formula; case; theory; total spin-up minus spin-down population of the Hf atoms [electrons]; total spin-up minus spin-down population of the O atoms [electrons]; total spin-up minus spin-down population of the Zr atoms [electrons]
m-hafnium dioxide; zirconium-zirconium pair (ZrHf–ZrHf), spin-1/2 center with charge -1 and roughly C1 symmetry; DFT-HSE06; 0.12; 0.32; 0.56